Simulation summary

Calculations on the (100) surface plane of Sn2PdLa in Cmcm (11.2 Å thick layer) with hybrid DFT (HSE06) yield a density of states N(E) averaged over approximately EF ± 0.2 eV of 0.517 states/eV per atom.